crystal; symmetry; theory; mean bond length between the W site and its 6 nearest neighbours [Å]
monoclinic WHf2SSe5; Cm; r²SCAN+D3(BJ); 2.554
NbWSe4; Pm; r²SCAN+D3(BJ); 2.542